DFT results

## tetragonal Sr2MgIn7 [P-4m2], neutral strontium on the magnesium site, relative to the pure elements, supercell of 40 atoms
DFT (r2SCAN) results
defect formation energy: 0.5 eV

## tetragonal Ba3In2O5Se [P4/mmm], phosphorus dopant on a selenium site, substituted fraction x = 1/4
r²SCAN+D3(BJ)-ATM results
substitution energy: 3.3 eV

## LiSrMgSiN3 [C2/m]
DFT (PBEsol) results
energy of formation: -1.1 eV per atom

## Hf3VSe6Te2 [Pm], sheet, 2 layers
r²SCAN+D3(BJ) results
remark: doubtful: the run may have ended in a false, metastable or unconverged electronic or spin state
work function: 5.7 eV